First-principles data

| compound | system | theory | remark | energy (enthalpy) relative to AbbA BccB stacking [meV per unit cell] | van der Waals gap (distance between facing atomic planes) [Å] | potential step (top vacuum minus bottom vacuum) [mV] |
|---|---|---|---|---|---|---|
| a parallel bilayer of InSe with its upper layer shifted 1/6 of the cell's long diagonal from AbbA AbbA stacking | under a vertical pressure of 8 GPa, sites lettered from the bottom, anions in capitals, AbbA BccB is at 1/3 | r2SCAN+rVV10 | not checked against measurements | 260.76 | 2.621 | 25.2 |